Calculated properties

Ca₄PdAu₂Ag in R-3m, (11-20)-oriented surface, 7.6 Å film; HSE06; calculated electronic band gap: 0.00 eV
GaAlBN₃ in Cmc2₁, neutral Bᵢ defect, 24-atom cell; MGGAC; total spin moment per cell: 1 Bohr magnetons; largest local magnetic moment (spin contribution): 0.255 Bohr magnetons
TiCo₂Al₂ in I4mm; r2SCAN; average volume per atom: 12.5 Å³/atom
ordered Cd₀.₅Hg₀.₅Te in Cm; Stillinger-Weber (force field); average volume per atom: 33.8 Å³/atom
VCrIrSi in F-43m, (110)-oriented surface, 4.1 Å film; PBEsol (remark: doubtful); magnetization M: 0.41 μB per atom
Ga₂SSeTe in Cc; AM05; calculated widest band gap in the vicinity of the Fermi level: 1.585 eV; calculated energy gap between occupied and unoccupied states: 1.585 eV
HfZrAl in P6₃/mmc; rev-vdW-DF2; C33: 192.7 GPa; C44: 58.59 GPa; highest zone-center phonon frequency of the computed cell: 291.7 1/cm; νH: 0.279; polycrystalline longitudinal sound velocity: 4.766 km s⁻¹; vt (polycrystal): 2.638 km s⁻¹
MgBeZn₂Te₄ in P3m1, (11-20)-oriented surface, 8.5 Å film; MACE-MPA-0 (machine-learned potential); E_surf: 0.16 J/m^2
HfCuZn in P31m, In_{Zn} defect, 1 in 9; HSE06; DOS within ~0.4 eV of EF: 0.429 states/eV per atom
PtTeCl₂, neutral V_{Te} defect in a sheet, 32-atom cell; WC; calculated widest band gap in the vicinity of the Fermi level: 1.437 eV; calculated energy gap between occupied and unoccupied states: 1.437 eV
Y₂Ru₃Ge₅ in C2/c, Si_{Ge} defect (4-fold site), 1 in 20; PBEsol; calculated energy gap between occupied and unoccupied states: 0.000 eV
CsAcS2 in R-3m, As substituting for S, 1 in 14; PBEsol; calculated widest band gap in the vicinity of the Fermi level: 1.564 eV; calculated energy gap between occupied and unoccupied states: 0.000 eV
CsBrF6 in R-3m; revTPSS; calculated widest band gap in the vicinity of the Fermi level: 3.886 eV; calculated energy gap between occupied and unoccupied states: 3.886 eV
Ti₃Nb₂C₂N₃ in I4/mmm, O_{N} defect (next to 2 Nb and 4 Ti), 1 in 15; HISS; DOS within ~0.4 eV of EF: 0.278 states/eV per atom
Sn₆Ge₂TeSe₇ in I4/mmm; SG4 (remark: doubtful: the cell and its end members may not have kept one structure); mixing enthalpy with respect to P4/mmm Sn₃GeTe₄ and P4/mmm Sn₃GeSe₄: -2.068 meV per atom
L12 NbRu₃, Ni_{Ru} defect, 1 in 24; r2SCAN; substitution energy: -0.20 eV
Sr₄YTe₅ in I4/m, neutral V_{Te} defect (next to 4 Sr and 2 Y), 30-atom cell, from the pure elements; WC (remark: doubtful: it includes the strain energy of another functional's geometry); energy of formation: 3.99 eV
orthorhombic PtSi, (110)-oriented surface, 9.1 Å film; GAM (remark: doubtful: it includes the strain energy of another functional's geometry); E_surf: 1.29 J/m^2
Mn₂CoAl₂B₂ in Cmmm, (100)-oriented surface, 4.3 Å film; PBEsol; E_surf: 3.40 J/m^2
CaPd₂Sn, thin film exposing the (001) face, about 11 Å thick (on the ordered crystal's own axes), with Cd for the outermost Ca; PBEsol; vacuum work function: 4.42 eV
perovskite YVO₃ in Pnma, Cl_{O} defect (5-fold site), 1 in 24; PBEsol; substitution energy: 4.26 eV
ordered Cd₀.₅Hg₀.₅O in R-3m, (11-20)-oriented surface, 3.5 Å film; HSE06; mean nearest-neighbour (NN) spacing: 2.022 Å; slab thickness d between the centres of the outermost atoms: 1.967 Å; closest atom–atom distance: 1.975 Å
Co₃Si in Cmcm, (001)-oriented surface, 5.5 Å film; HSE06 (remark: doubtful: it includes the strain energy of another functional's geometry); E_surf: 1.27 J/m^2
Y₅Pd₄In in P4/mmm, (110)-oriented surface, 4.9 Å film; r2SCAN+SOC; vacuum work function: 3.07 eV
FeCo₃Pd₂ in P3m1; HSEsol; calculated electronic band gap: 0.00 eV
Y₄Hf₃O₁₂ in P-1; r2SCAN (remark: doubtful); reciprocal of the direction-averaged inverse hole effective mass: 2.001 mₑ
YPdBC in P4/nmm, (100)-oriented surface, 11.1 Å film; HSE06 (remark: doubtful); vacuum work function: 3.57 eV
Cd₂OS in I-42d, (110)-oriented surface, 5.8 Å film; r2SCAN; ionisation energy: 5.89 eV
Ge2SbAsF10 in P1; HSE06; calculated electronic band gap: 5.46 eV
B3 AlP, Pd_{Al} defect, 1 in 27; optB88-vdW (remark: doubtful: the moment doesn't fit the electron count, so bands are partly filled on this k-mesh); total spin moment per cell: 1.243 Bohr magnetons; largest local magnetic moment (spin contribution): 0.321 Bohr magnetons
ordered Ta₀.₅Nb₀.₅S₂ in I4₁md; PBEsol (remark: doubtful: the cell and its end members may not have kept one structure); mixing enthalpy with respect to P42/mnm NbS₂ and P42/mnm TaS₂: -3.212 meV per atom
Ta₂IrAl₃ in P6₃/mmc; HSE06; calculated electronic band gap: 0.00 eV